At the PBE level, Pt3PdSi4 in Pm (-1.5% uniaxial strain along [100]) shows an electronic DOS in a window of about ±0.2 eV centered on the Fermi energy of 0.230 states/eV per atom. According to optB86b-vdW, NbGa2 in #191 has an electronic DOS in a window of about ±0.2 eV centered on the Fermi energy of 0.520 states/eV per atom and an average electron speed at the Fermi level of 4.464 10⁵ m/s.